First-principles data

[PBEsol, Reuss's bound at 300 K] RuP3 (Im-3): BR (300 K, PBEsol) = 162.8 GPa